Within r2SCAN+rVV10, H-saturated Si(111) (one H bonded to each top Si atom) after 10.4 H per nm² has been adsorbed (1.15 nm² cell) (remark: a rebuilt layer, which a real surface needn't reach; this method missed its lab check on level shifts) is found to have an E_VBM − E_vac of the slab of -4.95 eV and a conduction band minimum of the slab relative to vacuum of -3.48 eV.
Within r2SCAN+rVV10, the etch step (*O)SiF3 + CHF3(g) → *OCHF2 + SiF4(g) (CHF3 breaking the last Si-O back bond; once the site has reacted with 2 HF) on α-cristobalite SiO2(101) with 4.9 F per nm² (1.63 nm² cell) is found to have an E_HOMO − E_vac of the slab (after the step, any gaseous product desorbed) of -8.96 eV, a lowest unoccupied energy level of the slab relative to vacuum after the reaction step and removal of any gaseous product of -2.03 eV and a Δμ per cell along the outward normal (final minus initial surface, any gaseous product removed) of 0.15 e Å.
The etch step (*N)SiF3 + H2(g) → *NH + SiHF3(g) (H2 breaking the last Si-N back bond; once the site has reacted with 2 HF; the site also has a dative bond) on β-Si3N4(0001) with 6.0 NH2 and 6.0 NH per nm² (1.50 nm² cell) was studied in r2SCAN+rVV10 (remark: the reference surface relaxed to a lower form), where its E_HOMO (slab, before reaction, vs. vacuum) equals -4.98 eV, its vacuum-referenced lowest unoccupied eigenvalue of the slab prior to the step equals -0.92 eV and its Δμz per cell (TS − initial surface, z pointing out of the surface) equals -0.33 e Å.
The etch step (*Ge)(*Si)GeCl2 + HCl(g) → (*Si)GeCl3 + *GeH (HCl breaking the Ge-Ge back bond; once the site has reacted with 1 Cl2) on (2×1) Si0.5Ge0.5(100) with one chlorine atom chemisorbed on each atom of the surface dimers (at the Ge that starts bonded to Cl at 2.18, Cl at 2.27, Si at 2.44 and Ge at 2.52 Å, whose 2.52 Å bond breaks, 1.22 nm² cell) was studied in r2SCAN+rVV10 (remark: includes the strain of a crowded layer; its k-points omit Γ, so the gap may be too wide; one random arrangement of the alloy), where its E_HOMO (slab, before reaction, vs. vacuum) equals -6.28 eV and its vacuum-referenced lowest unoccupied eigenvalue of the slab prior to the step equals -4.86 eV.